DFT results

gas-phase reaction HfCp2H2 → HfCp2H + H | a collision-limit estimate on ωB97M-V//PBE0-D3(BJ) (remark: not checked against measurements) | log10 of the upper limit to the high-pressure-limit rate constant (s⁻¹) at 200 °C: -17.6 | log10 of the upper limit to the high-pressure-limit rate constant (s⁻¹) at 300 °C: -11.6 | log10 of the upper limit to the high-pressure-limit rate constant (s⁻¹) at 400 °C: -7.4
the gas-phase reaction AsHCl2 → AsCl2 + H | a collision-limit estimate on ωB97M(2)//PBE0-D3(BJ) (remark: not checked against measurements) | log10 of the upper limit to the high-pressure-limit rate constant (s⁻¹) at 200 °C: -13.9 | log10 of the upper limit to the high-pressure-limit rate constant (s⁻¹) at 300 °C: -8.6 | log10 of the upper limit to the high-pressure-limit rate constant (s⁻¹) at 400 °C: -4.9
gas-phase reaction PH2(OiPr) → PH2 + OiPr | a collision-limit estimate on r²SCAN-D4//PBE0-D3(BJ) (remark: not checked against measurements) | log10 of the upper limit to the high-pressure-limit rate constant (s⁻¹) at 200 °C: -15.1 | log10 of the upper limit to the high-pressure-limit rate constant (s⁻¹) at 300 °C: -9.2 | log10 of the upper limit to the high-pressure-limit rate constant (s⁻¹) at 400 °C: -5.1
gas-phase reaction MgCp(hmds) → MgCp + hmds, hmds: bis(trimethylsilyl)amido | a collision-limit estimate on PBE0-D3(BJ) (remark: not checked against measurements) | log10 of the upper limit to the high-pressure-limit rate constant (s⁻¹) at 200 °C: -22.8 | log10 of the upper limit to the high-pressure-limit rate constant (s⁻¹) at 300 °C: -15.4 | log10 of the upper limit to the high-pressure-limit rate constant (s⁻¹) at 400 °C: -10.2
the gas-phase reaction MoF5(NHMe) → MoF5 + NHMe | a collision-limit estimate on r²SCAN-D4//PBE0-D3(BJ) (remark: not checked against measurements) | log10 of the upper limit to the high-pressure-limit rate constant (s⁻¹) at 200 °C: -5.9 | log10 of the upper limit to the high-pressure-limit rate constant (s⁻¹) at 300 °C: -1.4 | log10 of the upper limit to the high-pressure-limit rate constant (s⁻¹) at 400 °C: 1.7
the gas-phase reaction Ga(NMe2)2(OiPr) → Ga(NMe2)(OiPr) + NMe2 | a collision-limit estimate on ωB97M(2)//PBE0-D3(BJ) (remark: not checked against measurements) | log10 of the upper limit to the high-pressure-limit rate constant (s⁻¹) at 200 °C: -14.2 | log10 of the upper limit to the high-pressure-limit rate constant (s⁻¹) at 300 °C: -8.3 | log10 of the upper limit to the high-pressure-limit rate constant (s⁻¹) at 400 °C: -4.2
gas-phase reaction RhCp(C2H4)(CO) → RhCp(CO) + C2H4 | a collision-limit estimate on PBE0-D3(BJ) (remark: not checked against measurements; a ground state's spin is unsure) | log10 of the upper limit to the high-pressure-limit rate constant (s⁻¹) at 200 °C: -3.7 | log10 of the upper limit to the high-pressure-limit rate constant (s⁻¹) at 300 °C: 0.2 | log10 of the upper limit to the high-pressure-limit rate constant (s⁻¹) at 400 °C: 2.9
the gas-phase reaction BiCl2(NiPr2) → BiCl2 + NiPr2 | a collision-limit estimate on CCSD(T)//PBE0-D3(BJ) (remark: not checked against measurements) | log10 of the upper limit to the high-pressure-limit rate constant (s⁻¹) at 200 °C: -1.3 | log10 of the upper limit to the high-pressure-limit rate constant (s⁻¹) at 300 °C: 2.4 | log10 of the upper limit to the high-pressure-limit rate constant (s⁻¹) at 400 °C: 5.0